With RPBE, we obtain for Rh on Au's site in Au (Fm-3m) (remark: the same calculation in PBEsol missed its lab check) an Ω_rel of -4.4 Å³, a strain derivative of the formation energy under tensile biaxial strain in the (111) plane of 19 meV/% and a strain derivative of the defect formation energy under uniaxial tension along [100] of 3 meV/%. With LAK ΔSCF on r2SCAN geometries, we obtain for an In atom (with a share of the trapped electrons; neighbours O at 2.22, 2.32 and 2.34 Å; nearest metal Zn at 2.77 Å; 4.44 Å from the defect) at interstitial H (charge -1; as a hydroxyl; nearest metals Ga at 2.4 Å, In at 2.5 Å, Zn at 2.5 Å, In at 2.8 Å and In at 2.8 Å) in a-InGaZnO4 cooled at a rate of 270 × 10¹² K/s (remark: not checked against measurements; a learned potential made the glass; metals trap two of the electrons, and in HSE06 such forms are almost never as stable as charge +1; includes a lasting rearrangement of the glass; without the cell's charged background, about 0.2 eV higher per unit of positive charge) a ΔBE(In 3d) relative to the In mean in the defect-free film of -0.14 eV. With harmonic transition-state theory on RPBE//rev-vdW-DF2, we obtain for the reaction Ru(C2H5)Cp(CO)2* → Ru(CH3CH)Cp(CO)2* + H* on Ru(0001) precovered with 3.8 NH per nm² (1.59 nm² cell) (remark: may be too fast, as any rise to the separated fragments isn't counted) a log10 of the reactive sticking probability at 300 °C, assuming no blocking by the layer of -13.7. With ωB97M-V/SMD//B3LYP-D4, we obtain for nucleophilic cleavage of the Si–O bond in Si(OH)2F-OH by aqueous F⁻ (3 further explicit waters, etchant at 1 mol/L, an alternative to the lowest path found, associative path) (remark: this method missed its lab check) a ΔG‡(25 °C, largest rise from reactants or any earlier minimum) of 78.3 kJ/mol. Calculations on the polar Pca2₁ phase of ZrO2 with 3.12 cat.% Ba and 6.25 cat.% Nb (stress-free, one quasi-random Zr29Nb2BaO64 cell, single domain, axis 1 the long one and 3 along the polarization as counted from fluorite) with r2SCAN meta-GGA (remark: not checked against measurements) yield a piezoelectric coefficient e33 of -1.73 C/m2, a piezoelectric coefficient e31 of -2.64 C/m2, a piezoelectric coefficient e32 of -2.10 C/m2, a piezoelectric coefficient e15 of -0.30 C/m2 and a piezoelectric coefficient e24 of 0.88 C/m2. With DFT (PBEsol), we obtain for 6.25% Ce-substituted polar orthorhombic HfO2 (Pca21) with layer-by-layer dopant filling of adjacent cation planes normal to b (stress-free, Hf30Ce2O64 cell) (remark: not checked against measurements) a mean optical dielectric constant of 5.32. With optB88-vdW//r2SCAN+rVV10, we obtain for dicarbonyl(methylcyclopentadienyl)(nitrosyl)molybdenum adsorbed on bare C54-TiSi2(001) slab (1.57 nm² cell) (remark: not checked against measurements; the adsorbed molecule has a nearly broken bond; the slab has a lower form) a molecular adsorption energy, E(surface + molecule) − E(surface) − E(molecule) of -4.21 eV. Calculations on a F(i) center in ZrHfO4 (Cmmm, #65) with DD-RSH-CAM (remark: a lower state may be missing; this method missed its lab check) yield a lowest stable charge state of -1 e. With r2SCAN meta-GGA, we obtain for an N vacancy near the SiO2/Al0.25Ga0.75N interface, polar faces of Al0.25Ga0.75N (1.3 Å into the Al0.25Ga0.75N from interface 1, the metal face, (0001), of Al0.25Ga0.75N against SiO2, total charge +2, reaction: H in the N vacancy → the vacancy + H on a nearby anion) (remark: one path at one site in one model; may include a change elsewhere in the stack; only H's modes are counted; not checked against measurements) a zero-point energy of the transition state minus that of the reactant state, with hydrogen of -0.047 eV, a ZPE correction to E_a,fwd with D in place of H of -0.033 eV, a zero-point vibrational energy correction to the reverse activation barrier, ordinary hydrogen (¹H) of -0.169 eV, a ZPE correction to the reverse activation energy (D) of -0.119 eV, a reaction-energy shift from zero-point motion for ¹H of 0.122 eV and a reaction ZPE change, products minus reactants, with D of 0.086 eV. Calculations on a Zn atom (neighbours O at 1.94, 1.95, 1.98 and 1.99 Å; nearest metal Zn at 2.81 Å) in amorphous oxide with a metal composition of In:Ga:Zn = 1:1:4 (defect-free, quenched sample 3) with r2SCAN meta-GGA (remark: not checked against measurements; a learned potential made the glass) yield an initial-state Zn 1s core-level binding energy shift relative to the Zn average in the defect-free film of -0.04 eV. With optB88-vdW//rev-vdW-DF2, we obtain for the Mo(NH2)I3 adsorbate on the mixed molybdenum/nitrogen termination of beta-Mo2N(001) (remark: the same calculation in rev-vdW-DF2 missed its lab check; the program warned about an electronic state; close to its periodic image, so may depend on the cell's size; some starts fell apart, so it may be short-lived) an E_f (vs. Mo(s), HI(g), NH3(g), H2(g)) of -6.99 eV. With HSE06-D3(BJ)//r2SCAN+rVV10, we obtain for the reaction O-H* + Ru(EtCp)2 → O-Ru(EtCp)* + EtCpH (Ru(EtCp)2 = bis(ethylcyclopentadienyl)ruthenium) at a full inhibitor layer of aniline (bound by aniline + OH* → C6H6N* + H2O; 4.5 per nm²) on amorphous Al2O3 with 7.2 OH per nm² (1.11 nm² cell) (remark: not checked against measurements; from a constrained structure, not a true saddle; one patch of a glass that a learned potential made; the slab has a lower form) an E_TS relative to the separated reactants of 8.92 eV, an activation barrier from the adsorbed state of 9.65 eV and a change in transition-state energy due to the inhibitor (inhibited − uninhibited, most favorable site on each) of 7.96 eV.